- Ag3Cu3Sn2 [R3m]: TPSS electronic DOS in a window of about ±0.2 eV centered on the Fermi energy 0.224 states/eV per atom
- tetragonal ordered AlAs$_{0.2}$Sb$_{0.8}$ [No. 82]: DFT (PBEsol) transverse acoustic velocity v$_T$ in polycrystalline form 2.713 km/s, Debye temperature (elastic) 296.4 K
- BaIrO2 [Cmcm], +1% biaxial strain in the (010) plane: PET-OMAD-S (machine-learned potential) mean atomic volume 17 Å3/atom
- monoclinic AlAu$_3$O$_6$ [No. 12], uniaxial strain ε = -0.5% along [010]: hybrid DFT (HSE06) theoretical bandgap energy 2.4 eV
- Ta3NbW2C3 [P3m1], P3m1 order with 25% unlike pairs: hybrid DFT (HSE06) theoretical bandgap energy 0.0 eV
- Ba3PtPd8 [R-3m], on the lattice of Ca3PtPd8: AM05 electronic DOS in a window of about ±0.4 eV centered on the Fermi energy 0.594 states/eV per atom
- SrCo2O3 [Cmmm], +3.38% shear strain between [001] and [010]: HSE03 (remark: doubtful) largest local spin magnetic moment μ$_{spin}$ 1.711 Bohr magnetons
- hexagonal C$_3$Ge$_3$Pb$_2$ [No. 187]: r²SCAN+rVV10 ΔE$_f$ 2.0 eV/atom
- tetragonal Ir$_3$Mg$_2$Ta [No. 123], pressure: 5 GPa: hybrid DFT (HSE06) theoretical bandgap energy 0.0 eV
- monoclinic C$_6$H$_{16}$I$_2$N$_2$Pd [No. 15], pressure: 2 GPa: r²SCAN+rVV10 theoretical minimum direct energy gap 1.888 eV
- CuGa2PS2 [I-4m2]: revTPSS mean atomic volume 19 Å3/atom
- orthorhombic Co$_3$Mo$_2$Si$_4$ [No. 44], under biaxial strain of +1.2% in the (001) plane: DFT (r2SCAN) maximum first-shell Mo–neighbour separation r$_{max}$ 2.394 angstrom, lattice strain perpendicular to the (001) planes -0.981 %